Crystal; Space group; System; Theory; Remark; Result
Cu3Au-type TiZn3; -; cell parameters taken from TiPd3; DFT (PBEsol); -; "average nearest-neighbor distance 2.734 Å; ⟨d⟩ from the Zn site to its 12 NNs 2.734 Å"
GaH2F; P4/mmm; -; AM05; without LO-TO splitting; highest optical phonon frequency at Γ 1714 cm-1